* gas-phase dissociation Ta(tBu)Cl4 → TaCl4 + tBu: r2SCAN-D4//ωB97X-D3(BJ) (remark: not checked against measurements) BDE at 0 K 1.73 eV
* gas-phase dissociation GeMe3(OCH2CF3) → GeMe3 + OCH2CF3: PBE0-D3(BJ)//ωB97X-D3(BJ) (remark: not checked against measurements) BDE at 0 K 3.97 eV